crystal  space group  case  functional  remark  result
HfZrNb2Sn2  I4mm  (100) surface, 4.0 Å film  hybrid DFT (HSE06)  doubtful: it includes the strain energy of another functional's geometry  surface formation energy 2.06 J m⁻²
YSO (110) surface  Cmce, orthorhombic  t$_{film}$ = 7.7 Å  SCAN+rVV10  -  electron affinity χ 2.34 eV